{"compound": "bare W(110) versus amorphous Si3N4 with surface densities of 4.3 nm⁻² NH2 and 4.3 nm⁻² NH", "system": "initial uptake of MoCl5 after the inhibitor acetic acid (100 Pa; a layer with a one-molecule gap in each cell wherever it stays), precursor at 10 Pa", "method": "transition-state theory on optB88-vdW//r2SCAN+rVV10 (no better than guessing on published processes)", "remark": "r2SCAN+rVV10 missed its lab check on sticking probabilities; first steps on ideal surfaces, not a film's selectivity; one patch of a glass that a learned potential made; the limits are for a further step that takes 1 s or no time; the slab has a lower form; this approach missed its lab check on selectivity; uptake on Si3N4 is rough; uptake on W(110) is rough", "lower limit of log10 of the uptake rate on W(110) over that on Si3N4 (250 °C)": -4.2, "lower limit of log10 of the uptake rate on W(110) over that on Si3N4 (400 °C)": -7.0, "upper limit of log10 of the uptake rate on W(110) over that on Si3N4 (250 °C)": 0.0, "upper limit of log10 of the uptake rate on W(110) over that on Si3N4 (400 °C)": 0.2}